Calculated properties

With r2SCAN+rVV10 shifted to the HSE06 gap, we obtain for Sr4NpN4 [C2/m] a refractive index n (λ → ∞) of 3.23, an electronic dielectric constant of 10.4, a refractive index at 589 nm of 2.33, a long-wavelength refractive-index anisotropy of 0.752, an optical anisotropy Δn (589 nm) of 1.105 and a photon energy hν at the 1 per micron onset of direct absorption of 0.77 eV. With r2SCAN+rVV10 shifted to the HSE06 gap, we obtain for monoclinic C₆H₆Br₃N [P2₁/m] a refractive index n (λ → ∞) of 1.83, an electronic dielectric constant of 3.36, a refractive index at 589 nm of 1.88, a long-wavelength refractive-index anisotropy of 0.407, an optical anisotropy Δn (589 nm) of 0.459 and an Abbe number of 24. With r2SCAN shifted to the HSE06 gap, we obtain for tetragonal Ag₂BaCrS₄ [I4̄2m] a refractive index n (λ → ∞) of 2.86, an electronic dielectric constant of 8.16, a refractive index at 589 nm of 2.87, a long-wavelength refractive-index anisotropy of 0.213, an optical anisotropy Δn (589 nm) of 0.310 and a photon energy hν at the 1 per micron onset of direct absorption of 1.26 eV. With r2SCAN shifted to the HSE06 gap, we obtain for monoclinic B₂Lu₂Na₂O₁₀Te [P2₁/c] a refractive index n (λ → ∞) of 1.77, an electronic dielectric constant of 3.14, a refractive index at 589 nm of 1.79, a long-wavelength refractive-index anisotropy of 0.016, an optical anisotropy Δn (589 nm) of 0.016 and an Abbe number of 52. With r2SCAN+rVV10 shifted to the HSE06 gap, we obtain for VO(PO4) [P4/nmm] a refractive index n (λ → ∞) of 2.04, an electronic dielectric constant of 4.16, a refractive index at 589 nm of 2.13, a long-wavelength refractive-index anisotropy of 0.060, an optical anisotropy Δn (589 nm) of 0.116 and an Abbe number of 15. With r2SCAN+U+rVV10 shifted to the HSE06 gap, we obtain for monoclinic ClIV [C2/m] a refractive index n (λ → ∞) of 2.00, an electronic dielectric constant of 3.99, a refractive index at 589 nm of 2.05, a long-wavelength refractive-index anisotropy of 0.058, an optical anisotropy Δn (589 nm) of 0.066 and an Abbe number of 24. Calculations on Na2MnO2 [C2/c] with r2SCAN+U shifted to the HSE06 gap yield a refractive index n (λ → ∞) of 1.79, an electronic dielectric constant of 3.19, a refractive index at 589 nm of 1.86, a long-wavelength refractive-index anisotropy of 0.013, an optical anisotropy Δn (589 nm) of 0.012 and a photon energy hν at the 1 per micron onset of direct absorption of 2.53 eV. Calculations on orthorhombic As₂Rb₂V [Ibam] with r2SCAN+rVV10 shifted to the HSE06 gap yield a refractive index n (λ → ∞) of 3.21, an electronic dielectric constant of 10.3, a refractive index at 589 nm of 2.98, a long-wavelength refractive-index anisotropy of 2.168, an optical anisotropy Δn (589 nm) of 1.213 and a photon energy hν at the 1 per micron onset of direct absorption of 0.82 eV.